r2SCAN+rVV10 predicts that a film of Fd-3m Si (111) on I41/a CaMoO4 (101), lattice match 4 has a shortest nearest-neighbor distance across the interface of 1.73 Å. HSE06+SOC gives a GaSb0.5As0.5/GaSb0.1875As0.8125 heterostructure, strained to GaAs0.95Sb0.05 (001) an electron barrier from GaSb0.5As0.5 into GaSb0.1875As0.8125 of -0.227 eV, a hole barrier from GaSb0.5As0.5 into GaSb0.1875As0.8125 of 0.341 eV, a calculated band gap E_g of GaSb0.5As0.5 of 0.862 eV and a calculated band gap E_g of GaSb0.1875As0.8125 of 0.977 eV. r2SCAN+rVV10 gives trigonal BiSc4Te3 (P-3m1) a ρ of 6.26 g/cm³, a ΔE vs. competing phases of 14 meV per atom, a crystal binding energy relative to isolated atoms of 4.60 eV/atom and a DOS at E_F of 0.55 per eV per atom. r²SCAN predicts that orthorhombic Hf3AlC (Cmcm) has a compression modulus of 151 GPa. r2SCAN+rVV10 gives a film of F-43m SiC (110) on P212121 KAs (001) an ideal work of separation (W_sep) of 0.661 J/m2, a shortest nearest-neighbor distance across the interface of 2.60 Å and an interface dipole potential of 3.11 eV. r2SCAN+rVV10 with HSE06 band edges predicts that P-3m1 SrMg2N2(10-11) on P63mc CdSe(10-10), fit 2 has a hole barrier from SrMg2N2 into CdSe of 0.879 eV and an electron barrier from CdSe into SrMg2N2 of 2.37 eV. HSE06+SOC gives a CdTe/Cd0.9375Zn0.0625Te heterostructure, strained to Cd0.9375Mg0.0625Te (001) an electron barrier from CdTe into Cd0.9375Zn0.0625Te of 0.0156 eV, a hole barrier from CdTe into Cd0.9375Zn0.0625Te of -0.0109 eV, a calculated band gap E_g of CdTe of 1.27 eV and a calculated band gap E_g of Cd0.9375Zn0.0625Te of 1.27 eV. HSE06+SOC gives a Ge0.875Si0.125/Ge0.75Si0.25 heterostructure, strained to Ge0.75Si0.25 (001) an electron barrier from Ge0.875Si0.125 into Ge0.75Si0.25 of -0.0576 eV, a hole barrier from Ge0.875Si0.125 into Ge0.75Si0.25 of 0.126 eV, a calculated band gap E_g of Ge0.875Si0.125 of 0.856 eV and a calculated band gap E_g of Ge0.75Si0.25 of 0.925 eV. r2SCAN+rVV10 with HSE06 band edges predicts that 1L WSSe (Se side down) on a RuAl (110) electrode (remark: this method failed a lab check: a barrier's change between two contacts, against spectra) has a barrier height Φ_Bn of 0.982 eV and a barrier height Φ_Bp of 0.948 eV. r2SCAN+rVV10 with HSE06 band edges gives an Ia-3 Mg3P2 (110)/Pm-3m BaSnO3 (110) stack a hole barrier from Mg3P2 into BaSnO3 of 2.71 eV and an electron barrier from BaSnO3 into Mg3P2 of 2.36 eV. r²SCAN predicts that orthorhombic Ag4Cd3Sn (Pmma) has a compression modulus of 77 GPa. r²SCAN gives Lu5Si3 on a Ge (111) substrate an interface energy of -0.0317 J/m2.